First-principles data

- monoclinic Ga₄N₂PAs (Cm), (010) surface, slab thickness = 3.5 Å: DFT (LDA) (remark: doubtful: it includes the strain energy of another functional's geometry) surface energy σ 0.4 J m⁻²
- Ir3PtGa4 (P4/mmm), (110) surface, 10.3 Å film: DFT-PBEsol surface energy σ 1.6 J m⁻²